Calculated properties

Within r²SCAN, a (100) slab of iridium platinum silicide (IrPtSi2) (slab thickness of about 7 Å, indexed in the ordered cell, Ir atoms nearest the surface replaced with Ru) is found to have a work function of 4.82 eV. The (110) facet of InSn intermetallic (P4/mmm, No. 123) (t_film = 7.0 Å) was studied in LDA, where its work function equals 4.11 eV. The (001) facet of low-temperature Ni3Sn2 (t_film = 4.1 Å) was studied in PBE, where its work function equals 4.49 eV. Within r²SCAN, the (10-11) facet of hcp Os (t_film = 12.5 Å) is found to have a work function of 5.30 eV. When Os (P63/mmc) is measured, the work function is 5.93 eV (Richardson value, thermionic emission).